compound & system & method & normal kinetic energy of SiF at 9.08 fs [eV] & normal kinetic energy of SiF at 19.01 fs [eV] & normal kinetic energy of SiF at 30.87 fs [eV] & normal kinetic energy of SiF at 45.36 fs [eV] & normal kinetic energy of SiF at 61.03 fs [eV] & normal kinetic energy of SiF at 80.77 fs [eV] \\
\hline
(100) silicon substrate, originally bare with buckled dimers in a p(2×2) pattern, that has taken up 1.7 × 10¹⁴ F atoms cm⁻² & recoil ejection of SiF from the surface, kick along the outward normal to the group SiF as a whole, which has 3 Si-Si bonds to the surface and whose Si lies 1.51 Å below the highest atom, 1.18 nm² cell at 0 K, one trajectory after a recoil of 8.285 eV & r2SCAN molecular dynamics & 7.31 & 5.24 & 3.51 & 2.68 & 2.11 & 1.55 \\